DFT results

formula, space group, system, theory, remark, maximum zone-center phonon frequency (no LO-TO splitting) [1/cm]
Au2Al, Cmc21, -, HSE06, doubtful: it relaxed to a cell whose proportions differ from the given one's by over 8%; without LO-TO splitting, 264
La2Bi, I4/mmm, -, r²SCAN, without LO-TO splitting, 113
Cd3ZnSe4, R3m, external pressure of 2 GPa, GGA-PBEsol, without LO-TO splitting, 231
CrB4 (chromium tetraboride), Immm, "(001) plane strained biaxially by +1.6%, remaining dimensions unchanged", HSE06, without LO-TO splitting, 978
hexagonal zirconium monoxide, P-62m, -, HSE03, without LO-TO splitting, 534
CdPb3S3Se, R3m, -, PET-MAD-S 1.6 (machine-learned potential), without LO-TO splitting, 243
Sc6AlN7, Immm, (001) in-plane biaxial strain of +1.6%, r²SCAN, without LO-TO splitting, 699
NbCo2Cu, Fm-3m, -, r²SCAN, without LO-TO splitting, 251